## MgCdZn4P4 [C2/m, monoclinic]
SOGGA results
energy relative to the composition-weighted average of MgZn2P2 and CdZn2P2 in their P-3m1 forms: 5.822 meV/atom